First-principles data

| Formula | System | Method | Remark | Integrated IR absorption intensity per cell, polarised along the surface normal [km/mol] |
|---|---|---|---|---|
| α-cristobalite SiO2(101) with 4.9 single silanols per nm² | band of the O-H stretch of OH bonded to Si (mixed with the O-H stretch of OH bonded to B and Hf; 2 modes per cell) at the reacting site after the step B-O-H* + HfCl4 → B-O-HfCl3* + HCl (earlier: BCl3 binds at O-H and loses Cl as HCl, then H2O replaces the grafted group's Cl with OH, releasing HCl (twice)), 1.6 nm² cell | PBEsol | not checked against measurements; the product may have lower forms | 18 |